BiLiAs2O7 (C2) was studied in r²SCAN, where its magnitude of the Bi quadrupole coupling constant equals 142 MHz, its position of the highest-frequency peak in the bismuth NQR spectrum equals 23.5 MHz, its electric field gradient V_zz at As equals 15.4 ×10²¹ V/m², its EFG asymmetry parameter η at the As site equals 0.19, its magnitude of the As quadrupole coupling constant equals 116 MHz and its position of the highest-frequency peak in the arsenic NQR spectrum equals 58.2 MHz.